Simulation summary

r2SCAN gives LiBe2F5 (space group P2_1) (remark: without LO-TO splitting) a maximum zone-center phonon frequency (no LO-TO splitting) of 914 cm-1.